First-principles data

r2SCAN+rVV10 predicts that the reaction MoCl5 → MoCl4* + Cl* at a full inhibitor layer of (dimethylamino)trimethylsilane (bound by SiMe3(NMe2) → SiC5H14N* + ½ H2; 2.0 per nm²), less one molecule per cell, on clean (100) facet of Cu (cell footprint 1.01 nm²) has a Bader net atomic charge of the reacting Cu at the saddle point of 0.17 e, a Bader net atomic charge of the reacting Mo at the saddle point of 1.47 e and a Bader net atomic charge of the reacting Cl at the saddle point of -0.59 e.